First-principles data

(1 1 0) MgZrPd$_{2}$ surface (Fm$\bar{3}$m, No. 225), 11.4 Å film by PBEsol → specific surface energy 1.49 J m-2
MoPt$_{5}$ (Cmmm, No. 65) by MACE-MPA-0 (machine-learned potential) → mean atomic volume 15.6 Å³/atom
Au$_{2}$AgZn, film, in (110) orientation,, about 10 Å thick, with Cu for the outermost Ag by PBEsol → calculated band gap 0.00 eV
ZrTaSe4 (P-3m1), Bi substituting for Se (next to 3 Ta), 1 in 16 by vdW-DF3-opt1 (remark: doubtful) → energy of substitution 1.76 eV
(1 0 0) ScCoBN surface (P4/nmm, No. 129), 8.2 Å film by PBEsol → WF 4.05 eV
RbLiSe (P4/nmm, No. 129), neutral hydrogen at an interstitial site, 24-atom cell by HSE06 → calculated largest eigenvalue gap in the neighborhood of the Fermi level 2.142 eV, calculated E$_{LUMO}$ − E$_{HOMO}$ 0.886 eV, net magnetic moment of the simulation cell (spin only) 1 Bohr magnetons, maximum spin magnetic moment on a single atom 0.307 Bohr magnetons
(0 0 1) Rh$_{5}$In$_{6}$ surface (Immm, No. 71), 6.8 Å film by r2SCAN → specific surface energy 1.13 J m-2
(0 1 0) Ca$_{2}$ZrO$_{4}$ surface (Pbam, No. 55), 4.9 Å film by HSE06 → IP 5.75 eV
Y2CuAl3 (P3m1) by BEEF-vdW → DOS within ~0.2 eV of E$_{F}$ 0.454 states/eV per atom
(1 0 0) Mg$_{2}$Pd surface (I4/mcm, No. 140), 9.5 Å film by r2SCAN → DOS within ~0.2 eV of E$_{F}$ 0.398 states/eV per atom
PtAu$_{2}$Zn (P4mm, No. 99) by LDA → bulk elastic modulus 203 GPa
(1 1 0) Rh$_{4}$PtGa$_{5}$ surface (P4/mmm, No. 123), 8.3 Å film by MACE-MPA-0 (machine-learned potential) → specific surface energy 0.99 J m-2
SrV$_{2}$O$_{5}$ (P2$_{1}$/m, No. 11), rubidium replacing strontium, 1 in 4 by r2SCAN → lattice parameter a 5.209 Å, lattice constant b 3.714 Å, lattice parameter c 11.16 Å, average bond length at the dopant site (8 nearest neighbors) 2.796 Å, relative change in volume per atom 1.575 %
Ti2V2GaS8 (Imm2), Hf substituting for Ti, 1 in 4 by PBEsol+DMFT → maximum long-time d-shell magnetic moment in the paramagnetic phase 1.119 Bohr magnetons, instantaneous d-shell moment (maximum over sites) 2.050 Bohr magnetons
LaScCu4 (P6/mmm) by HSE06 → calculated band gap 0.00 eV
Y$_{2}$NiAl$_{4}$Si$_{2}$ (I4/mmm, No. 139), neutral missing yttrium atom, 36-atom cell, from the pure elements by vdW-DF-C09 (remark: doubtful: it includes the strain energy of another functional's geometry) → formation energy 3.34 eV